According to r²SCAN, the (131) surface of orthorhombic thallium tungsten oxide (Tl2WO6) (Pbcn, No. 60) (remark: perhaps lowered by a distortion) has a surface energy of 0.67 J/m2.
At the r²SCAN level, the (001) surface of triclinic Zn5Ga16Sn3SbAs23 (P1, No. 1) (slab: large) shows an adsorption energy of H by r2SCAN of -0.75 eV, an adsorption energy of O by r2SCAN of 0.76 eV and an adsorption energy of H less that of O by r2SCAN of -1.51 eV.
According to r²SCAN+D4, trigonal BiV2Te3I (P3m1, No. 156) has an energy of formation of -0.53 eV/atom.
According to r²SCAN, SrSn4As5 (I4/m) has a density of 6.23 g/cm³, an energy above competing phases of 114 meV/atom, a cohesive energy of 3.17 eV/atom and a states at Fermi level of 0.26 per eV per atom.